Computed values

1. α-cristobalite SiO2(101) with 4.9 single silanols per nm², band of the O-H stretch of hydrogen-bonded OH bonded to Si and Ta (one mode per cell) at the reacting site before the step Ta-O-H* + HfCl4 → Ta-O-HfCl3* + HCl (earlier: TaCl5 binds at O-H and loses Cl as HCl, then H2O replaces the grafted group's Cl with OH, releasing HCl (four times)), 1.6 nm² cell: r2SCAN+rVV10 (remark: such values missed their lab check in r2SCAN+rVV10) harmonic wavenumber 3660 cm-1, harmonic wavenumber with D in place of H 2666 cm-1
2. tetragonal MgZnSe2 [P-4m2], Sc substitutional on Zn, ordered phase of the alloy: DD-RSH-CAM (remark: less sure for a partly filled d or f shell; this method missed its lab check) transition level above valence band (+1/0) 3.27 eV, transition level below conduction band (+1/0) 0.48 eV